Simulation summary

1. bixbyite In2O3 in Ia-3, Ni on In's site, charge -1, spin 1, on the In site with 6 O at a mean 2.18 Å, about S6 symmetry, nucleus: In with 6 O at 2.17 to 2.19 Å, 5.08 Å from the atom with the most spin, mean of 6 alike: DD-PBE0 on HSE06 geometries NQCC of ¹¹⁵In 152 MHz, spin density integrated over the atom's Voronoi cell 0.000 electrons
2. InGaZnO4 in P2/m, monoclinic, selenium-on-oxygen substitution, Ga and Zn ordered in rows, charge +3, spin 1/2, on the O site with 1 Ga and 3 In at a mean 2.15 Å, about C1 symmetry, nucleus: In with 6 O at 2.15 to 2.27 Å, 3.2 Å from the atom with the most spin: r2SCAN on HSE06 geometries (remark: this charge is never the stable one) NQCC of ¹¹⁵In 187 MHz, spin density integrated over the atom's Voronoi cell -0.003 electrons